At the r2SCAN level, orthorhombic Ir₅Co₃ (Amm2, orthorhombic) shows a magnetization M of 1.03 Bohr magnetons per atom.
At the r2SCAN level, cubic PbPd₃H (Pm3̄m, cubic) shows a magnetization M of 0.00 Bohr magnetons per atom.